Simulation summary

* cubic ruthenium monoaluminide (space group Pm-3m), H_i-O_i defect pair, CsCl structure type, 108 lattice sites, pair separation 3.12 Å, no common host nearest neighbours, H with 2 Ru and 2 Al nearest neighbours, O with 2 Al and 3 Ru: PBEsol on rescaled r2SCAN geometries (remark: not checked against measurements) binding energy (positive if they attract) -0.093 eV
* cubic copper (space group Fm-3m), interstitial N paired with V substituting for Cu, 108-site supercell, pair separation 3.04 Å, 3 common host neighbors, N coordinated by 6 Cu: RPBE on rescaled r2SCAN geometries (remark: not checked against measurements; may not be converged with the k-mesh) binding energy (positive if they attract) -0.036 eV
* cubic molybdenum (space group Im-3m), Cu-S complex formed by replacing two Mo atoms with one Cu and one S, 108-site cell, d_pair = 3.06 Å, site-to-site distance 3.15 Å, 4 host neighbors in common: r2SCAN (remark: this method missed its lab check on indium's pairs in Cu and Ag) binding energy (positive if they attract) 0.275 eV
* NiAl (space group Pm-3m), Cu-O pair (Cu on Ni's site and O off-centre on a vacant Ni site), CsCl type structure, 108-site supercell, 3.12 Å apart, on lattice sites 2.86 Å apart, sharing 2 host neighbours, O beside 4 Al and 1 Ni: PBEsol on rescaled r2SCAN geometries (remark: not checked against measurements; may include binding to the vacancy beside O) binding energy (positive if they attract) -0.066 eV